CaSn0.5Ru0.5O3 (Pnma), randomly mixed alloy
functional: r2SCAN
volume per atom: 11.9 Å³ per atom

Gd2Ti1.5Sn0.5O7 (Fd-3m), randomly mixed alloy
functional: r2SCAN
volume per atom: 12.2 Å³ per atom